crystal  symmetry  theory  average v_F [10⁵ m/s]  relative energy E_rel (reference: R3̄m structure) [meV/atom]
ordered Si₀.₅Ge₀.₅  P6₃/mmc  PBE  11.78  321.3